Computed values

At the GGA-PBEsol level, a Zr-on-Ti substitution (next to 4 Ga and 8 Ti) in Ti2Ga [Cmcm, no. 63] (1 in 24) shows a ΔE_sub of 0.5 eV. At the r²SCAN level, a Mn-on-Ti substitution in ScTiIr [P31m, no. 157] (1 in 9) shows a ΔE_sub of 0.2 eV. At the MS1 level, Pd substituting for Pt in Ti3Pt [Pm-3n] (1 in 8) (remark: doubtful: it includes the strain energy of another functional's geometry) shows a ΔE_sub of 1.3 eV. According to MACE-MPA-0 (machine-learned potential), an As-on-Se substitution (site 2 of 5) in ordered Cd0.875Zn0.125Se0.625Te0.375 [Pm, no. 6] (1 in 10) has a ΔE_sub of 1.2 eV. At the SevenNet-l3i5 (machine-learned potential) level, an Ir-on-Co substitution (site 1 of 2) in Co2NiCuAl4 [Pmm2, no. 25] (1 in 8) shows a ΔE_sub of -0.8 eV. At the GGA-PBEsol level, a Ge-on-Al substitution in ordered In0.5Ga0.25Al0.25As [R3m, no. 160] (1 in 4) shows a ΔE_sub of 1.3 eV. According to HSE, Pd substituting for Ta in rock-salt TaC [Fm-3m] (1 in 16) (remark: doubtful) has a ΔE_sub of 5.5 eV. According to GGA-PBEsol, a Se-on-Cl substitution (site 1 of 2) in KNa2YCl6 [R3, no. 146] (1 in 18) has a ΔE_sub of 3.2 eV.